DFT results

SnIn₄Na₁₆Te₁₂ (space group I23) by hybrid DFT (HSE06) -> net moment 0.00 μB per atom
Ag2BiNi2V3O12 (space group I41/acd) by r²SCAN+U (remark: the magnetic order is undecided) -> net moment 0.00 μB per atom
Ac₂CTe (space group R3̄m) by DFT (r2SCAN) -> net moment 0.00 μB per atom
GaInMgTe₂Se₂ (space group C2) by r²SCAN+rVV10 -> net moment 0.00 μB per atom
GaGe8As (space group Imm2) by hybrid DFT (HSE06) -> net moment 0.00 μB per atom
Hf₂B₂C (space group P6₃/mmc) by DFT (r2SCAN) -> net moment 0.00 μB per atom
Sr₃SiO₅ (strontium oxyorthosilicate) (space group P4/ncc) by DFT (r2SCAN) -> net moment 0.00 μB per atom
Ru₅Ti₃B₂ (space group P4/mbm) by DFT (r2SCAN) -> net moment 0.00 μB per atom
Ac₃LaSi₃ (space group R3c) by HSEsol -> net moment 0.00 μB per atom
CdAg₄Ba (space group Cmmm) by DFT (PBEsol) -> net moment 0.00 μB per atom
ScPSe₄ (space group C2/m) by HSEsol -> net moment 0.00 μB per atom
ordered Sr₀.₄Ca₀.₆Si (space group Cmcm) by DFT (r2SCAN) -> net moment 0.00 μB per atom
Ta₄CN₄ (space group I4/m) by DFT (r2SCAN) -> net moment 0.00 μB per atom
Th₃Ba₂N₄ (space group P3̄m1) by DFT (r2SCAN) -> net moment 0.00 μB per atom
ordered Ta₁.₂₅Nb₀.₇₅O₃ (space group R3) by hybrid DFT (HSE06) -> net moment 0.00 μB per atom
WAl2C2O (space group R3m) by DFT (r2SCAN) -> net moment 0.00 μB per atom